First-principles data

Formula & Theory & Result \\
\hline
TaMn$_2$ Laves phase & vdW-DF-cx & spin magnetic moment μ$_S$ on the tantalum atom 0.01 μB; spin magnetic moment μ$_S$ on the manganese atom 0.74 μB \\
C15 Laves phase CeIr$_2$ & r²SCAN0 & magnetic moment per atom 0.31 μ_B/atom \\
Th3P4-type La$_3$Te$_4$ & PBE+D3 & calculated energy gap 0.00 eV \\
spinel ZnCr$_2$Se$_4$ & BLYP & ΔE$_f$ -0.62 eV atom⁻¹ \\